{"formula": "Ba₃Fe₄O₁₀Sr", "sg": "C2", "xc": "DFT (r2SCAN)", "largest atomic moment [μB]": 3.45, "magnetisation [T]": 0.00, "lead of parallel spins over the best other order [meV per magnetic atom]": -325}
{"formula": "magnesium iodide", "sg": "Pnnm", "xc": "hybrid DFT (HSE06)", "theoretical least direct gap [eV]": 3.58}
{"formula": "LiFe4Se4", "sg": "Cmm2", "xc": "DFT (r2SCAN)", "formation energy [eV per atom]": -0.5}
{"formula": "BaCsI₆Lu", "sg": "P-31c", "xc": "DFT-PBE", "magnetic moment [μB per atom]": 0.0}
{"formula": "C₄UW₄", "sg": "I4/m", "xc": "DFT-PBE", "formation energy [eV per atom]": -0.1}
{"formula": "BiCl₆Cs₂Tl", "sg": "Fm-3m", "xc": "r2SCAN+rVV10", "shear modulus [GPa]": 6, "Young's modulus [GPa]": 17}
{"formula": "Cr₃F₉K₂", "sg": "P1", "xc": "r2SCAN+U", "formation energy [eV per atom]": -2.9}
{"formula": "Pd₃Te₂", "sg": "Cmcm", "xc": "DFT (r2SCAN)", "shear modulus [GPa]": 26, "Young's modulus [GPa]": 72}